Simulation summary

- bare monoclinic ZrO2(-111), reaction Zr* + 2 Zn(CH3)2(g) → [2 Zn in Zr's place]* + Zr(CH3)4(g) at a top Zr atom (originally bonded to 6 O), 1.33 nm² cell: ωB97M-V//r2SCAN+rVV10 (remark: not checked against measurements) calculated reaction energy of the conversion reaction 5.04 eV